First-principles data

r2SCAN meta-GGA gives the Zr-Ir compound Zr$_2$Ir (space group I4/mcm) (wavelength: 633, thickness: 10) a b* component in CIE L*a*b* color space of 5, a CIELAB chroma C*$_{ab}$ of 5, a solar absorptance of a flat surface of 39 %, a luminous transmittance in daylight (10 nm film) of 21 %, a width of the energy window where the principal components of Re ε differ in sign of 0.00 eV and a reflectance contrast between polarisations at 633 nm of 2 points.
DFT (PBEsol) gives the Ba-Mg-In compound BaMg$_3$In$_2$ (space group P6/mmm) (wavelength: 250, thickness: 10) a b* component in CIE L*a*b* color space of -4, a CIELAB chroma C*$_{ab}$ of 4, a solar absorptance of a flat surface of 31 %, a luminous transmittance in daylight (10 nm film) of 24 %, a width of the energy window where the principal components of Re ε differ in sign of 0.00 eV and a reflectance contrast between polarisations at 250 nm of 2 points.
DFT (PBE) gives the rubidium strontium bismuth oxide RbSrBi$_2$O$_6$ (space group Fm$\bar{3}$m) (wavelength: 633, thickness: 10) a b* component in CIE L*a*b* color space of -4, a CIELAB chroma C*$_{ab}$ of 4, a solar absorptance of a flat surface of 66 %, a T$_{vis}$ (10 nm film) of 78 % and a width of the energy window where the principal components of Re ε differ in sign of 0.00 eV.
DFT (PBEsol) gives the Li-In-Ga compound LiInGa (space group Pmma) (wavelength: 250, thickness: 10) a b* component in CIE L*a*b* color space of -1, a CIELAB chroma C*$_{ab}$ of 2, a solar absorptance of a flat surface of 26 %, a luminous transmittance in daylight (10 nm film) of 10 %, a width of the energy window where the principal components of Re ε differ in sign of 0.00 eV and a reflectance contrast between polarisations at 250 nm of 2 points.
r2SCAN meta-GGA gives the gold antimonide AuSb$_8$ (space group P$\bar{1}$) (wavelength: 633, thickness: 10) a b* component in CIE L*a*b* color space of -2, a CIELAB chroma C*$_{ab}$ of 2, a solar absorptance of a flat surface of 30 %, a luminous transmittance in daylight (10 nm film) of 12 %, a width of the energy window where the principal components of Re ε differ in sign of 0.18 eV and a reflectance contrast between polarisations at 633 nm of 22 points.
r2SCAN meta-GGA gives silver(II,III) oxide (Ag$_3$O$_4$) (space group P2$_1$/c) (wavelength: 555, thickness: 200) a b* component in CIE L*a*b* color space of -8, a CIELAB chroma C*$_{ab}$ of 8, a solar absorptance of a flat surface of 63 %, a luminous transmittance in daylight (200 nm film) of 0.0 %, a width of the energy window where the principal components of Re ε differ in sign of 0.00 eV and a reflectance contrast between polarisations at 555 nm of 12 points.
DFT (PBEsol) gives Cl1 S1 Zr1 (space group Pmmn) (wavelength: 633, thickness: 10) a b* component in CIE L*a*b* color space of 0.00, a CIELAB chroma C*$_{ab}$ of 24, a solar absorptance of a flat surface of 57 %, a luminous transmittance in daylight (10 nm film) of 86 %, a width of the energy window where the principal components of Re ε differ in sign of 1.85 eV and a reflectance contrast between polarisations at 633 nm of 71 points.
DFT (PBEsol) predicts that Lu2IrPd (space group Fm-3m) (wavelength: 633, thickness: 10) has a b* component in CIE L*a*b* color space of 16, a CIELAB chroma C*$_{ab}$ of 16, a solar absorptance of a flat surface of 40 %, a luminous transmittance in daylight (10 nm film) of 37 %, a width of the energy window where the principal components of Re ε differ in sign of 0.00 eV and a reflectance contrast between polarisations at 633 nm of 0 points.
DFT (PBEsol) predicts that the Sr-In compound SrIn$_4$ (space group I4/mmm) (wavelength: 633, thickness: 10) has a b* component in CIE L*a*b* color space of -4, a CIELAB chroma C*$_{ab}$ of 5, a solar absorptance of a flat surface of 33 %, a luminous transmittance in daylight (10 nm film) of 12 %, a width of the energy window where the principal components of Re ε differ in sign of 0.20 eV and a reflectance contrast between polarisations at 633 nm of 2 points.
DFT (PBEsol) predicts that Mg5InGa (space group P4/mmm) (wavelength: 250, thickness: 10) has a b* component in CIE L*a*b* color space of -1, a CIELAB chroma C*$_{ab}$ of 2, a solar absorptance of a flat surface of 25 %, a luminous transmittance in daylight (10 nm film) of 11 %, a width of the energy window where the principal components of Re ε differ in sign of 0.00 eV and a reflectance contrast between polarisations at 250 nm of 2 points.
DFT (PBEsol) predicts that Ca2MgCuSb4 (space group P-4m2) (wavelength: 633, thickness: 10) has a b* component in CIE L*a*b* color space of -8, a CIELAB chroma C*$_{ab}$ of 12, a solar absorptance of a flat surface of 45 %, a luminous transmittance in daylight (10 nm film) of 44 %, a width of the energy window where the principal components of Re ε differ in sign of 0.64 eV and a reflectance contrast between polarisations at 633 nm of 1 points.
DFT (PBEsol) gives the Ca-Cu-Zn compound CaCu$_3$Zn$_2$ (space group Cmmm) (wavelength: 800, thickness: 10) a b* component in CIE L*a*b* color space of 20, a CIELAB chroma C*$_{ab}$ of 20, a solar absorptance of a flat surface of 21 %, a luminous transmittance in daylight (10 nm film) of 50 %, a width of the energy window where the principal components of Re ε differ in sign of 0.00 eV and a reflectance contrast between polarisations at 800 nm of 10 points.
DFT (PBEsol) gives the Ba-Mg-In compound BaMgIn$_3$ (space group I$\bar{4}$m2) (wavelength: 250, thickness: 10) a b* component in CIE L*a*b* color space of -3, a CIELAB chroma C*$_{ab}$ of 3, a solar absorptance of a flat surface of 39 %, a luminous transmittance in daylight (10 nm film) of 19 %, a width of the energy window where the principal components of Re ε differ in sign of 0.00 eV and a reflectance contrast between polarisations at 250 nm of 16 points.
r2SCAN+rVV10 predicts that C3 O4 Ti6 (space group R$\bar{3}$m) (wavelength: 633, thickness: 10) has a b* component in CIE L*a*b* color space of -2, a CIELAB chroma C*$_{ab}$ of 6, a solar absorptance of a flat surface of 53 %, a luminous transmittance in daylight (10 nm film) of 47 %, a width of the energy window where the principal components of Re ε differ in sign of 0.24 eV and a reflectance contrast between polarisations at 633 nm of 12 points.
DFT (PBEsol) gives the Mg-Pt-In compound MgPt$_2$In (space group Fm$\bar{3}$m) (wavelength: 633, thickness: 10) a b* component in CIE L*a*b* color space of -2, a CIELAB chroma C*$_{ab}$ of 5, a solar absorptance of a flat surface of 30 %, a luminous transmittance in daylight (10 nm film) of 38 %, a width of the energy window where the principal components of Re ε differ in sign of 0.00 eV and a reflectance contrast between polarisations at 633 nm of 0 points.
DFT (PBEsol) predicts that the Li-Ca-Mg-Cd compound Li$_2$CaMg$_2$Cd$_5$ (space group P4/mmm) (wavelength: 300, thickness: 10) has a b* component in CIE L*a*b* color space of 4, a CIELAB chroma C*$_{ab}$ of 4, a solar absorptance of a flat surface of 18 %, a luminous transmittance in daylight (10 nm film) of 30 %, a width of the energy window where the principal components of Re ε differ in sign of 0.00 eV and a reflectance contrast between polarisations at 300 nm of 2 points.
DFT (PBEsol) predicts that the Ca-Mg-In compound CaMgIn$_2$ (space group Fm$\bar{3}$m) (wavelength: 555, thickness: 10) has a b* component in CIE L*a*b* color space of 0.00, a CIELAB chroma C*$_{ab}$ of 17, a solar absorptance of a flat surface of 23 %, a luminous transmittance in daylight (10 nm film) of 39 %, a width of the energy window where the principal components of Re ε differ in sign of 0.00 eV and a reflectance contrast between polarisations at 555 nm of 0 points.
r2SCAN meta-GGA predicts that the zirconium ruthenium silicide ZrRuSi (space group P$\bar{6}$2m) (wavelength: 633, thickness: 10) has a b* component in CIE L*a*b* color space of 1, a CIELAB chroma C*$_{ab}$ of 1, a solar absorptance of a flat surface of 45 %, a luminous transmittance in daylight (10 nm film) of 17 %, a width of the energy window where the principal components of Re ε differ in sign of 0.64 eV and a reflectance contrast between polarisations at 633 nm of 6 points.
DFT (PBE) gives I1 Na1 Po1 (space group P4/nmm) (wavelength: 633, thickness: 10) a b* component in CIE L*a*b* color space of 2, a CIELAB chroma C*$_{ab}$ of 3, a solar absorptance of a flat surface of 36 %, a luminous transmittance in daylight (10 nm film) of 94 %, a width of the energy window where the principal components of Re ε differ in sign of 2.90 eV and a reflectance contrast between polarisations at 633 nm of 85 points.
r2SCAN meta-GGA predicts that yttrium dodecaboride (YB$_{12}$) (space group Fm$\bar{3}$m) (wavelength: 633, thickness: 10) has a b* component in CIE L*a*b* color space of -5, a CIELAB chroma C*$_{ab}$ of 5, a solar absorptance of a flat surface of 52 %, a luminous transmittance in daylight (10 nm film) of 46 %, a width of the energy window where the principal components of Re ε differ in sign of 0.00 eV and a reflectance contrast between polarisations at 633 nm of 0 points.
DFT (PBEsol) predicts that Y2MgPd2 (space group P4/mbm) (wavelength: 633, thickness: 10) has a b* component in CIE L*a*b* color space of 3, a CIELAB chroma C*$_{ab}$ of 4, a solar absorptance of a flat surface of 38 %, a luminous transmittance in daylight (10 nm film) of 34 %, a width of the energy window where the principal components of Re ε differ in sign of 0.00 eV and a reflectance contrast between polarisations at 633 nm of 10 points.
r2SCAN+rVV10 predicts that P3 S1 Zr2 (space group P4mm) (wavelength: 633, thickness: 10) has a b* component in CIE L*a*b* color space of 4, a CIELAB chroma C*$_{ab}$ of 4, a solar absorptance of a flat surface of 47 %, a luminous transmittance in daylight (10 nm film) of 20 %, a width of the energy window where the principal components of Re ε differ in sign of 0.60 eV and a reflectance contrast between polarisations at 633 nm of 9 points.
DFT (PBEsol) gives the niobium indium carbide Nb$_2$In$_7$C (space group R$\bar{3}$m) (wavelength: 633, thickness: 10) a b* component in CIE L*a*b* color space of 2, a CIELAB chroma C*$_{ab}$ of 2, a solar absorptance of a flat surface of 18 %, a luminous transmittance in daylight (10 nm film) of 13 %, a width of the energy window where the principal components of Re ε differ in sign of 0.00 eV and a reflectance contrast between polarisations at 633 nm of 10 points.
DFT (PBEsol) predicts that PtZnSn (space group F-43m) (wavelength: 633, thickness: 10) has a b* component in CIE L*a*b* color space of 32, a CIELAB chroma C*$_{ab}$ of 33, a solar absorptance of a flat surface of 25 %, a luminous transmittance in daylight (10 nm film) of 56 %, a width of the energy window where the principal components of Re ε differ in sign of 0.00 eV and a reflectance contrast between polarisations at 633 nm of 0 points.
DFT (PBEsol) predicts that the zirconium niobium phosphide Zr$_2$NbP$_3$ (space group P6$_3$/mmc) (wavelength: 633, thickness: 10) has a b* component in CIE L*a*b* color space of 4, a CIELAB chroma C*$_{ab}$ of 4, a solar absorptance of a flat surface of 40 %, a luminous transmittance in daylight (10 nm film) of 29 %, a width of the energy window where the principal components of Re ε differ in sign of 0.00 eV and a reflectance contrast between polarisations at 633 nm of 15 points.
DFT (PBEsol) predicts that the lithium zinc germanide Li$_4$Zn$_3$Ge (space group P$\bar{4}$m2) (wavelength: 633, thickness: 10) has a b* component in CIE L*a*b* color space of -10, a CIELAB chroma C*$_{ab}$ of 10, a solar absorptance of a flat surface of 40 %, a luminous transmittance in daylight (10 nm film) of 39 %, a width of the energy window where the principal components of Re ε differ in sign of 0.00 eV and a reflectance contrast between polarisations at 633 nm of 7 points.
DFT (PBEsol) predicts that the Sr-Zn compound SrZn$_2$ (space group Imma) (wavelength: 555, thickness: 10) has a b* component in CIE L*a*b* color space of 4, a CIELAB chroma C*$_{ab}$ of 4, a solar absorptance of a flat surface of 33 %, a luminous transmittance in daylight (10 nm film) of 26 %, a width of the energy window where the principal components of Re ε differ in sign of 0.00 eV and a reflectance contrast between polarisations at 555 nm of 4 points.
DFT (PBEsol) gives CRu3U (space group Pm-3m, No. 221) (wavelength: 633, thickness: 10) a b* component in CIE L*a*b* color space of -1, a CIELAB chroma C*$_{ab}$ of 2, a solar absorptance of a flat surface of 42 %, a luminous transmittance in daylight (10 nm film) of 15 %, a width of the energy window where the principal components of Re ε differ in sign of 0.00 eV and a reflectance contrast between polarisations at 633 nm of 0 points.
DFT (PBEsol) gives ScTiN2 (space group I41/amd) (wavelength: 555, thickness: 200) a b* component in CIE L*a*b* color space of -10, a CIELAB chroma C*$_{ab}$ of 16, a solar absorptance of a flat surface of 46 %, a luminous transmittance in daylight (200 nm film) of 2 %, a width of the energy window where the principal components of Re ε differ in sign of 0.00 eV and a reflectance contrast between polarisations at 555 nm of 1 points.
DFT (PBEsol) gives the Li-Ag-Sn compound Li$_2$AgSn$_2$ (space group I4$_1$/amd) (wavelength: 633, thickness: 10) a b* component in CIE L*a*b* color space of -14, a CIELAB chroma C*$_{ab}$ of 14, a solar absorptance of a flat surface of 44 %, a luminous transmittance in daylight (10 nm film) of 35 %, a width of the energy window where the principal components of Re ε differ in sign of 0.00 eV and a reflectance contrast between polarisations at 633 nm of 6 points.
PBE+D3 predicts that Cl1 I1 Zr1 (space group P3m1) (wavelength: 633, thickness: 10) has a b* component in CIE L*a*b* color space of 10, a CIELAB chroma C*$_{ab}$ of 12, a solar absorptance of a flat surface of 54 %, a luminous transmittance in daylight (10 nm film) of 66 %, a width of the energy window where the principal components of Re ε differ in sign of 1.05 eV and a reflectance contrast between polarisations at 633 nm of 25 points.
r2SCAN meta-GGA gives SrMg2Ir2 (space group I4/mmm) (wavelength: 633, thickness: 10) a b* component in CIE L*a*b* color space of -1, a CIELAB chroma C*$_{ab}$ of 1, a solar absorptance of a flat surface of 46 %, a luminous transmittance in daylight (10 nm film) of 18 %, a width of the energy window where the principal components of Re ε differ in sign of 0.00 eV and a reflectance contrast between polarisations at 633 nm of 1 points.